Calculated properties

formula, symmetry, case, functional, remark, result
"hydroxylated α-cristobalite SiO₂(101) (single silanols, 4.9 OH/nm²)", -, "band of the symmetric Si-C stretch of CH3 bonded to Si (mixed with the symmetric Si-O stretch of O bonded to two Si; one mode per cell) at the reacting site before the step O-SiMe3* + BCl3 → O-BCl2* + SiMe3Cl (earlier: SiMe3(NMe2) binds at O-H and loses NMe2 as HNMe2), computational cell 1.6 nm² in area", rev-vdW-DF2, "such values missed their lab check in r2SCAN+rVV10; less sure, as it couples to atoms that were held", ν̃_harm 579 cm^-1
"AlN(10-10), with one OH on each top Al and one H on each top N", -, "band of the O-H stretch of weakly hydrogen-bonded OH bonded to Al (one mode per cell) at the reacting site after the step O-H* + SiMe3(NMe2) → O-SiMe3* + HNMe2, 0.9 nm² cell", r²SCAN+rVV10, the product may have lower forms, ν̃_harm 3813 cm^-1; harmonic frequency with H replaced by D 2775 cm^-1
a-InGaZnO₄ (6.9 OH/nm²), -, "band of the bend of OH bonded to Ga and In (the highest in wavenumber of 4 such; one mode per cell) at the reacting site before the step O-H* + O-WF5* → (O)2WF4* + HF (earlier: WF6 binds at O-H and loses F as HF), computational cell 1.2 nm² in area", r²SCAN+rVV10, "such values missed their lab check in r2SCAN+rVV10; one small patch, and a learned potential made the glass", ν̃_harm 1114 cm^-1; harmonic frequency with H replaced by D 816 cm^-1
diamond-cubic Ge, Fd-3m, "vacancy of Ge next to interstitial F, at the measured lattice, charge -1, C1 but nearly Cs symmetry, local vibrational mode: the only one, mainly a stretch of Ge-F", DFT-PBEsol, the ground state's spin is unsure; another spin is lower in r2SCAN, "harmonic vibrational frequency (64-site supercell, single k-point) 516 cm^-1"
H-terminated Si(100)-(2×1) (one H per dimer atom), -, "band of the bend of CH bonded to two C (the 6th highest in wavenumber of 9 such; one mode per cell) at the reacting site after the step Si-H* + SiPh(OMe)3 → Si-SiPh(OMe)2* + MeOH, computational cell 1.2 nm² in area", DFT-PBEsol, the product may have lower forms, ν̃_harm 904 cm^-1
"O-covered Mo(110) (2×1, 0.5 ML, threefold hollows)", -, "band of the antisymmetric C-H stretch of CH3 bonded to N (3 modes per cell) at the reacting site after the step SiMe3(NMe2) → SiMe3* + NMe2*, computational cell 1.1 nm² in area", rev-vdW-DF2, such values missed their lab check in r2SCAN+rVV10; the product may have lower forms, intensity-weighted mean harmonic frequency 2979 cm^-1
bare (0001)-oriented Ru, -, "band of the antisymmetric C-H stretch of CH3 bonded to Ru and Si (2 modes per cell) at the reacting site after the step SiHMe3 → SiMe3* + H*, computational cell 1.0 nm² in area", r²SCAN+rVV10, such values missed their lab check in r2SCAN+rVV10; the product may have lower forms, intensity-weighted mean harmonic frequency 3101 cm^-1; Morse-corrected vibrational frequency 2910 cm^-1; harmonic frequency with H replaced by D 2298 cm^-1
Ir(111) with fcc-site O at one-quarter-monolayer coverage in a (2×2) arrangement, -, "band of the C-C stretch of CH bonded to two C and Ru (mixed with the bend of CH bonded to two C and Ru; the higher in wavenumber of 2 such; 2 modes per cell) at the reacting site after the step RuCp2 → Ru(C5H5)* + C5H5*, computational cell 1.0 nm² in area", DFT-PBEsol, such values missed their lab check in r2SCAN+rVV10; the product may have lower forms, intensity-weighted mean harmonic frequency 1354 cm^-1
(0001)-oriented β-Si₃N₄ with 6.0 NH₂ and 6.0 NH surface species per nm², -, "band of the symmetric N-H stretch of NH2 bonded to Si (one mode per cell) at the reacting site after the step N-H* + HfI4 → N-HfI3* + HI, computational cell 1.5 nm² in area", r²SCAN+rVV10, such values missed their lab check in r2SCAN+rVV10; the product may have lower forms, ν̃_harm 3498 cm^-1; Morse-corrected vibrational frequency 3341 cm^-1; harmonic frequency with H replaced by D 2530 cm^-1
GaN (gallium nitride), -, "B_Ga-Cd_Ga pair, charge -1, C1 symmetry, local vibrational mode: the 4th highest of 7, in a phonon gap", DFT-r2SCAN, "its lab check passed, but had no case like this", ν_harm 495 cm^-1; harmonic wavenumber ν̃ after ¹¹B → ¹⁰B isotope substitution of the defect boron atom 502 cm^-1; harmonic vibrational frequency with one ¹⁴N atom 1.71 Å from the defect's B replaced by ¹⁵N 489 cm^-1
o-hafnium oxide, Pca2₁, "Sr_Hf-Hᵢ pair, charge -1, C1 symmetry, local vibrational mode: the highest of 3, mainly a stretch of O-H", RPBE at r²SCAN's lattice, the structure may be metastable in r2SCAN, ν_harm 3486 cm^-1
bare (111)-oriented Rh, -, "band of the skeletal bend at CH bonded to two C and Rh (mixed with the antisymmetric Rh-C stretch of CH bonded to two C and Rh; Rh-C stretch of CH bonded to two C and Rh; the 3rd highest in wavenumber of 3 such; one mode per cell) at the reacting site after the step RuCp2 → Ru(C5H5)* + C5H5*, computational cell 1.0 nm² in area", DFT-PBEsol, such values missed their lab check in r2SCAN+rVV10; the product may have lower forms, ν̃_harm 412 cm^-1
monoclinic zirconia, -, "C_O-La_Zr pair, charge +3, at a 3-fold site of O, C1 symmetry, local vibrational mode: the 3rd highest of 3", PBEsol at r²SCAN's lattice, "its lab check passed, but had no case like this; the structure may be metastable in r2SCAN", ν_harm 833 cm^-1
"Si0.5Ge0.5(100), with OH on each dimer's Si and H on its Ge, on alternate sides of the row", -, "band of the bend of GeH bonded to Ge and two Si (2 modes per cell) at the reacting site before the step O-H* + MoO2Cl2 → O-MoO2Cl* + HCl, 1.2 nm² cell", DFT-PBEsol, one random arrangement of the alloy, intensity-weighted mean harmonic frequency 535 cm^-1
ZnTe (zinc telluride), -, "Al_Zn-V_Te pair, charge +1, Cs symmetry, local vibrational mode: the 4th highest of 4, mostly of atoms other than the defect's Al, in a phonon gap", DFT-r2SCAN, "its lab check passed, but had no case like this; the structure may be metastable in r2SCAN", ν_harm 146 cm^-1